Simulation summary

With r²SCAN+rVV10, we obtain for a shorted parallel-plate capacitor made of (0001)-oriented WZ Zn0.67Mg0.33O and (001)-oriented, iridium-terminated IrAl electrodes (8 cation planes thick, ordered alloy with zigzag chains of the rarer cation, CsCl-type IrAl strained to fit the film, abrupt single-domain model, at the interface that the polarization points away from) (remark: not checked against measurements; the electrode is strained by up to 6.2%) a number of contacts from film Mg to electrode Ir, normalized by interface area of 7.3 per nm², a min. contact length (film Mg to electrode Ir) of 2.92 Å and a mean interfacial bond length between film Mg and electrode Ir of 3.09 Å.